Calculated properties

Within DFT (r2SCAN), TlCdRhI6 (space group P312) is found to have a wavenumber of the lowest-lying optical phonon at the Brillouin zone centre (negative if imaginary) of 16.42 cm-1.

LaAuGa6 (space group P4/mmm, no. 123) (at 15 GPa) was studied in r2SCAN+SOC, where its density of states N(E) averaged over approximately EF ± 0.2 eV equals 0.235 states/eV per atom.

GeSi10C (space group P3m1, no. 156) (+1.5% biaxial strain in the (11-20) plane) was studied in MACE-MPA-0 (machine-learned potential), where its volume per atom equals 19 Å3/atom.

CrMo2Fe6Si3 (space group Immm, no. 71) was studied in MACE-MPA-0 (machine-learned potential) (remark: doubtful: the cell and its end members may not have kept one structure), where its ΔH_mix relative to CrFe2Si (Fm-3m) and MoFe2Si (Fm-3m) equals -2.195 meV/atom.

Within DFT-PBEsol, MgCdZnO3 (space group Cm) (remark: without LO-TO splitting) is found to have a highest-frequency Γ mode without LO–TO splitting of 532 cm-1.

CrRh4 (space group I4/mmm, no. 139) was studied in MACE-MPA-0 (machine-learned potential), where its wavenumber of the lowest-lying optical phonon at the Brillouin zone centre (negative if imaginary) equals 105.4 cm-1.

V3Cr5 (space group P4/mmm, no. 123) was studied in DFT-PBEsol, where its density of states N(E) averaged over approximately EF ± 0.2 eV equals 0.607 states/eV per atom.

Ta3Mo5 (space group P4/mmm, no. 123) was studied in hybrid DFT (HSE06), where its volume per atom equals 16 Å3/atom.

Within PBEsol+DMFT, LaNiGe3 (space group I4mm, no. 107) is found to have a maximum PM-phase persistent d-shell moment of 0.010 μ_B, a maximum instantaneous local moment of a d shell of 0.978 μ_B and a m*/m_band of 1.052.

H-phase Ti2AlN was studied in optB88-vdW, where its volume per atom equals 13 Å3/atom.

AgTlGeSe4 (space group I-4, no. 82) was studied in DFT (r2SCAN), where its electron effective mass equals 0.11 m0.

Within hybrid DFT (HSE06), Cd2SnO4 (space group Pbam) (remark: doubtful: it includes the strain energy of another functional's geometry) is found to have a heat of formation of -1.4 eV per atom.

SrTiF6 (space group R-3m, no. 166) (-2.25% biaxial strain in the (0001) plane) was studied in DFT (r2SCAN) (remark: without LO-TO splitting), where its highest-frequency Γ mode without LO–TO splitting equals 649 cm-1.

ordered Cd0.75Mg0.25S0.25Te0.75 (space group R3m, no. 160) was studied in DFT-PBEsol, where its elastic stiffness c13 equals 29.81 GPa, its elastic stiffness c33 equals 70.61 GPa, its elastic stiffness c44 equals 11.23 GPa, its Poisson's ratio (Hill) equals 0.356, its aggregate compressional wave velocity VP equals 3.444 km/s and its polycrystalline shear wave velocity equals 1.628 km/s.

In2Al4N3As3 (space group P3m1, no. 156) was studied in DFT (r2SCAN) (remark: without LO-TO splitting), where its highest-frequency Γ mode without LO–TO splitting equals 694 cm-1.

Mg2YAg3 (space group P4/mmm) was studied in r2SCAN+SOC, where its volume per atom equals 20 Å3/atom.